First-principles data

Ca4GeTe5 (I4/mmm, No. 139) | HSE06 hybrid DFT | computed band gap 1.58 eV
Fe4Rh5Zn(110) surface (P4/mmm, No. 123), 8.4 Å slab | HISS | computed band gap 0.00 eV
CdI2-type SiS2 (P-3m1), sheet, 2 layers | rVV10 | computed band gap 1.36 eV
FePd3Ni2 (P2/m, No. 10) | HSE12 (remark: doubtful: it relaxed to a cell whose proportions differ from the given one's by over 8%) | computed band gap 0.00 eV